According to PBE0-D3(BJ)//ωB97X-D3(BJ), Br⁻ formation from gaseous CrBr$_{3}$ by electron-induced ion-pair dissociation, leaving CrBr$_{2}$⁺ (remark: not checked against measurements) has a thermochemical reaction threshold ΔE(0 K) of 8.39 eV.